With GGA-PBEsol, we obtain for tetragonal TiHfCO (space group #123) a room-temperature resistivity of 19.2 μΩ-cm. Calculations on ScInN2 (space group P-4m2) with GGA-PBEsol yield a lattice parameter a of 3.494 Å, a unit cell dimension c of 4.834 Å, a density of 5.284 g/cm3, a ⟨d$_{NN}$⟩ of 2.107 Å, a shortest bond length from In to its first coordination sphere of 2.162 Å and a distance from In to its farthest first-shell neighbor of 2.162 Å.